compound, space group, case, method, result
NiSi, -, "(001)-oriented slab, ca. 8 Å thick, outermost nickel exchanged for titanium", PBEsol, density of states within about 0.2 eV of the Fermi level 0.777 states/eV per atom
GaBNSb, #156, -, PBEsol, density of states within about 0.2 eV of the Fermi level 0.139 states/eV per atom
MnPdGe, -, "(10-10)-oriented slab, thickness ≈ 10 Å", LDA, density of states within about 0.2 eV of the Fermi level 0.527 states/eV per atom; spin polarisation near the Fermi level -35.30 %; largest spin moment on one atom 3.363 μB
TiZrC2, P4/mmm, "(110) surface, 6.8 Å film", r2SCAN+D3(BJ)-ATM, density of states within about 0.2 eV of the Fermi level 0.223 states/eV per atom